How well do first-principles methods describe TbCu4Au (F-43m)?

### Lattice constant a
| source | value | notes |
|---|---|---|
| measured | 7.134 Å | AuBe5 type, 298 K, annealed at 500 C, value read from a graph, X-ray powder diffraction |
| PBE | 7.157 Å | calculated |
| PBEsol | 7.009 Å | calculated |